First-principles data

Crystal & Symmetry & Functional & Remark & Calculated energy gap [eV] \\
\hline
samarium yttrium vanadium oxide SmY$_{3}$V$_{4}$O$_{16}$ & C222 & r2SCAN & 4f levels left out & 3.34 \\
hydrazoic acid & Cc & HSE06 & - & 5.43 \\
silver copper fluoride Ag$_{4}$CuF$_{5}$ & I4/m & HSE06 & - & 0.00 \\
FrY(CO$_{3}$)$_{2}$ & C2/c & r2SCAN & - & 4.75 \\
Cs$_{2}$Ba(O$_{2}$)$_{2}$ & I$\bar{4}$2d & HSE06 & - & 4.12 \\
cesium tin molybdenum fluoride CsSnMoF$_{6}$ & Imma & HSE06 & - & 3.39 \\
C$_{4}$H$_{7}$N$_{3}$O$_{3}$ & P2$_{1}$/c & HSE06 & - & 5.30 \\
In-Ga-Al compound InGa$_{4}$Al & C2/m & r2SCAN & - & 0.00 \\
CeUVO6 & P-31c & HSE06 & - & 2.02 \\
americium vanadium oxide Am$_{5}$V$_{2}$O$_{12}$ & C2/m & HSE06 & - & 0.00 \\
LiEuGaF6 & P-31c & HSE06 & - & 2.60 \\
C$_{8}$H$_{4}$N$_{2}$ & Pmn2$_{1}$ & HSE06 & - & 4.29 \\